{"formula": "C", "sg": "Fd-3m", "case": "S on C's site, charge -1, spin 1/2, about C2v symmetry, nucleus: S with 4 C at 1.71 to 1.80 Å, part of the defect and with the most spin", "xc": "DD-PBE0 on HSE06 geometries", "remark": "probably depends on the cell's size; the isotropic part lacks core polarization", "isotropic component of the sulfur-33 hyperfine interaction [MHz]": 16.7, "anisotropic ³³S hyperfine parameter b (A∥ = a + 2b) [MHz]": 24.3}
{"formula": "zinc blende gallium monoarsenide", "case": "S incorporated on the As sublattice neighboring Ga on the As site, charge 0, spin 1/2, about C1 symmetry, nucleus: S with 4 Ga at 2.43 to 2.52 Å, part of the defect, 4.06 Å from the atom with the most spin", "xc": "PBEsol on HSE06 geometries", "remark": "sensitive to the k-mesh; the isotropic part lacks core polarization", "isotropic component of the sulfur-33 hyperfine interaction [MHz]": -0.83, "anisotropic ³³S hyperfine parameter b (A∥ = a + 2b) [MHz]": 0.30}
{"formula": "quartz (silicon(IV) oxide)", "sg": "P3221", "case": "F interstitial defect neighboring S incorporated on the O sublattice, charge 0, spin 1/2, about C1 symmetry, nucleus: S with 1 Si at 2.09 Å, part of the defect and with the most spin", "xc": "PBEsol on HSE06 geometries", "remark": "the isotropic part lacks core polarization", "isotropic component of the sulfur-33 hyperfine interaction [MHz]": 16.2, "anisotropic ³³S hyperfine parameter b (A∥ = a + 2b) [MHz]": 77.8}
{"formula": "zincite (zinc monoxide)", "case": "Zn-site vacancy neighboring S incorporated on the O sublattice, charge -1, spin 1/2, about Cs symmetry, nucleus: S with 3 Zn at 2.30 to 2.31 Å, part of the defect and with the most spin", "xc": "DD-PBE0 on HSE06 geometries", "remark": "this charge is never the stable one; the isotropic part lacks core polarization", "isotropic component of the sulfur-33 hyperfine interaction [MHz]": 87.8, "anisotropic ³³S hyperfine parameter b (A∥ = a + 2b) [MHz]": 54.8}
{"formula": "m-hafnium(IV) oxide", "case": "Sr incorporated on the Hf sublattice neighboring S incorporated on the O sublattice, charge +1, spin 1/2, on the O site with 3 Hf at a mean 2.08 Å, about C1 symmetry, nucleus: S with 2 O at 1.66 to 2.03 Å, 3 Hf at 2.49 to 3.31 Å and 1 Sr at 2.74 Å, part of the defect and with the most spin", "xc": "PBEsol on HSE06 geometries", "remark": "this charge is never the stable one; the isotropic part lacks core polarization", "isotropic component of the sulfur-33 hyperfine interaction [MHz]": 186, "anisotropic ³³S hyperfine parameter b (A∥ = a + 2b) [MHz]": 45.6}
{"formula": "rutile tin(IV) oxide", "case": "S incorporated on the O sublattice, charge +1, spin 1/2, about C2v symmetry, nucleus: S with 3 Sn at 2.36 to 2.40 Å, part of the defect and with the most spin", "xc": "PBEsol on HSE06 geometries", "remark": "this charge is never the stable one; the isotropic part lacks core polarization", "isotropic component of the sulfur-33 hyperfine interaction [MHz]": 23.5, "anisotropic ³³S hyperfine parameter b (A∥ = a + 2b) [MHz]": 59.3}